DFT results

| Formula | Symmetry | System | Functional | Remark | Result |
|---|---|---|---|---|---|
| InGaSe2 | - | sheet, in the InGaS2 lattice | DFT (PBEsol) | doubtful | electron affinity 3.59 eV |
| rhombohedral Zn2AsF | R3m | at 10 gigapascals | SevenNet-l3i5 (machine-learned potential) | - | volume 14.4 Å³ per atom |
| rhombohedral La2PbTiO6 | R-3 | under biaxial strain of +3.6% in the (0001) plane, other dimensions fixed | MACE-MPA-0+D3(BJ) (machine-learned potential) | - | energy relative to the unstrained cell 38.79 meV/atom; mean in-plane stress, positive in tension 10.36 GPa |
| PbHgO2 | Pmma | - | PBE+D3 | doubtful: it includes the strain energy of another functional's geometry | formation energy -0.63 eV per atom |